First-principles data

At the r2SCAN + transition-state theory with a kT/h prefactor level, a regular Al-O bond near the Al₂O₃/4H-SiC(0001) interface (1.3 Å into the amorphous Al2O3 from interface 1, the Si face, (0001), of 4H-SiC against Al2O3, total charge 0, reaction: Al-O + H2O → Al-OH + H-O) (remark: one path at one site in one model; an end point may not be fully relaxed; r2SCAN's zero-point terms may not suit the hybrids; not checked against measurements) shows a log10 of the zero-point-corrected forward rate per second (at 125 °C) of -2.3, a log10 of the zero-point-corrected forward rate per second (at 400 °C) of 4.1, a log10 of the zero-point-corrected reverse rate per second (at 125 °C) of 10.5 and a log10 of the zero-point-corrected reverse rate per second (at 400 °C) of 11.7.